Computed values

* lead chloride, freestanding sheet: LDA (VWN) calculated smallest direct gap 3.445 eV
* Sn2HfTe3S2Se, freestanding sheet, in-plane ε_xx = ε_yy = -1%: PET-MAD-S 1.6 (machine-learned potential) energy relative to the unstrained cell 1.859 meV/atom, mean in-plane stress, positive in tension -0.687 N/m
* hexagonal VWS2Se2 (P-6m2): optB88-vdW net magnetic moment 0.12 μB per atom
* monoclinic ordered Sb2Se1.5Te1.5 (Pm): MACE-MPA-0+D3(BJ) (machine-learned potential) formation energy -0.18 eV per atom
* orthorhombic copper cobalt tin sulfide (Fmm2), uniaxial [001] strain of +2%: GGA-PBE largest spin moment on one atom 2.084 μB, energy relative to the unstrained cell 1.249 meV/atom, uniaxial stress, positive in tension 0.996 GPa
* rhombohedral ScGaO3 (R3): GGA-PBEsol volume 11.0 Å³ per atom
* orthorhombic Al2YTiO6 (Imm2): GGA-PBE volume 10.0 Å³ per atom
* trigonal ordered Hg0.5Zn0.5S (P3m1): SevenNet-0 (machine-learned potential) formation energy -0.43 eV per atom
* tetragonal ZrAl2BaO6 (I-42m): r²SCAN volume 10.7 Å³ per atom
* Cu4ClI3 (Cm), at 1 GPa: GFN1-xTB (tight binding) hole mass (harmonic mean over directions) 1.101 m_e
* Hg2SnSe2Te (I4/mmm): GGA-PBEsol density of states within about 0.2 eV of the Fermi level 0.296 states/eV per atom
* orthorhombic In2GaSb2Bi (Imm2): LDA calculated band gap 0.00 eV